According to GGA-PBE, the (001) surface of W2MoSi6 (space group Immm) (9.7 Å film) has a mean distance to the nearest neighbour of 2.572 Å, a distance between the film's outermost nuclei of 7.976 Å and a shortest distance between two atoms of 2.532 Å. According to GGA-PBEsol, a TiVSi2(010) slab (space group Cmmm, orthorhombic) (8.4 Å film) has a mean distance to the nearest neighbour of 2.511 Å, a distance between the film's outermost nuclei of 6.473 Å and a shortest distance between two atoms of 2.487 Å. According to rev-vdW-DF2, an isolated sheet of Ti2CTe2 (space group I4/mmm, tetragonal) (3 layers) has a mean distance to the nearest neighbour of 2.379 Å, a height between the outermost atoms of 17.01 Å and a mean spacing of the layers of 6.541 Å. According to GGA-PBEsol, a TiVO4(010) slab (space group Cmmm, orthorhombic) (13.0 Å film) has a mean distance to the nearest neighbour of 1.863 Å, a distance between the film's outermost nuclei of 12.32 Å and a shortest distance between two atoms of 1.774 Å. According to GGA-PBE, the (10-10) face of lead sulfide (PbS) (space group P63mc, hexagonal) (14.2 Å film) has a mean distance to the nearest neighbour of 2.812 Å, a distance between the film's outermost nuclei of 12.80 Å and a shortest distance between two atoms of 2.750 Å. According to GGA-PBEsol, a (110)-oriented film of cadmium oxide (CdO) (about 9 Å thick, with Ni for the outermost Cd) has a mean distance to the nearest neighbour of 1.988 Å, a height between the outermost atoms of 6.226 Å and a distance from a replaced site to the nearest atom of the rest of the film of 1.833 Å. According to GGA-PBEsol, the (010) face of zinc germanium nitride (ZnGeN2) (space group P21/c, monoclinic) (15.9 Å film) has a mean distance to the nearest neighbour of 1.873 Å, a distance between the film's outermost nuclei of 14.46 Å and a shortest distance between two atoms of 1.743 Å. At the r²SCAN level, a 4H-silver(0001) slab (7.0 Å film) shows a mean distance to the nearest neighbour of 2.879 Å, a distance between the film's outermost nuclei of 4.680 Å and a shortest distance between two atoms of 2.879 Å. At the GGA-PBE level, the (100) surface of TiTaSi2 (space group Immm) (3.6 Å film) shows a mean distance to the nearest neighbour of 2.557 Å, a distance between the film's outermost nuclei of 1.945 Å and a shortest distance between two atoms of 2.547 Å. According to GGA-PBEsol, the (11-20) surface of HgSnN2 (space group P3m1) (5.3 Å film) has a mean distance to the nearest neighbour of 2.044 Å, a distance between the film's outermost nuclei of 3.874 Å and a shortest distance between two atoms of 1.958 Å. According to GGA-PBE, a Ti2CrN3(110) slab (space group I4/mmm, tetragonal) (8.4 Å film) has a mean distance to the nearest neighbour of 2.013 Å, a distance between the film's outermost nuclei of 6.623 Å and a shortest distance between two atoms of 1.956 Å. At the r²SCAN level, a HfTiGeSi3(100) slab (space group C2, monoclinic) (4.3 Å film) shows a mean distance to the nearest neighbour of 2.476 Å, a distance between the film's outermost nuclei of 2.478 Å and a shortest distance between two atoms of 2.415 Å. At the r²SCAN level, a rock-salt barium selenide(110) slab (space group Fm-3m, cubic) (9.3 Å film) shows a mean distance to the nearest neighbour of 3.167 Å, a distance between the film's outermost nuclei of 6.842 Å and a shortest distance between two atoms of 3.155 Å. At the rev-vdW-DF2 level, an isolated sheet of CuSnO2 (space group P4mm, tetragonal) (3 layers) shows a mean distance to the nearest neighbour of 2.023 Å, a height between the outermost atoms of 10.48 Å and a mean spacing of the layers of 4.454 Å. At the GGA-PBEsol level, a bcc indium(110) slab (7.9 Å film) shows a mean distance to the nearest neighbour of 3.212 Å, a distance between the film's outermost nuclei of 5.236 Å and a shortest distance between two atoms of 3.212 Å. According to DFT-LDA, the (10-10) face of niobium gallium carbide (Nb2GaC) (space group P63/mmc, hexagonal) (5.4 Å film) has a mean distance to the nearest neighbour of 2.246 Å, a distance between the film's outermost nuclei of 5.305 Å and a shortest distance between two atoms of 2.104 Å. According to PBE+D3(BJ), a sheet of Sn2GeSe6 (space group R-3) (1 layer) has a mean distance to the nearest neighbour of 2.616 Å, a height between the outermost atoms of 3.136 Å and a lattice constant a of 6.489 Å. At the GGA-PBEsol level, a hexagonal molybdenum phosphide(11-20) slab (11.2 Å film) shows a mean distance to the nearest neighbour of 2.408 Å, a distance between the film's outermost nuclei of 9.894 Å and a shortest distance between two atoms of 2.357 Å. At the r²SCAN level, the (11-20) surface of Hg3S2Te (space group P3m1) (6.6 Å film) shows a mean distance to the nearest neighbour of 2.562 Å, a distance between the film's outermost nuclei of 5.149 Å and a shortest distance between two atoms of 2.478 Å. According to PBE+D3(BJ), an isolated sheet of In4Ga2Se5S (space group Cm, monoclinic) (1 layer) has a mean distance to the nearest neighbour of 2.531 Å, a height between the outermost atoms of 5.369 Å, a lattice constant a of 3.905 Å and a lattice constant b of 20.30 Å. According to GGA-PBEsol, a TiSiGe(110) slab (space group F222, orthorhombic) (6.3 Å film) has a mean distance to the nearest neighbour of 2.454 Å, a distance between the film's outermost nuclei of 5.919 Å and a shortest distance between two atoms of 2.406 Å. According to GGA-PBE, an alpha-titanium(0001) slab (20.9 Å film) has a mean distance to the nearest neighbour of 2.817 Å, a distance between the film's outermost nuclei of 18.41 Å and a shortest distance between two atoms of 2.750 Å. According to GGA-PBEsol, an ordered In0.5Al0.5P(11-20) slab (space group P3m1, trigonal) (10.0 Å film) has a mean distance to the nearest neighbour of 2.391 Å, a distance between the film's outermost nuclei of 8.634 Å and a shortest distance between two atoms of 2.313 Å. At the GGA-PBE level, the (100) face of lanthanum silver oxysulfide (LaAgOS) (space group P4/nmm, tetragonal) (4.1 Å film) shows a mean distance to the nearest neighbour of 2.385 Å, a distance between the film's outermost nuclei of 2.612 Å and a shortest distance between two atoms of 2.241 Å.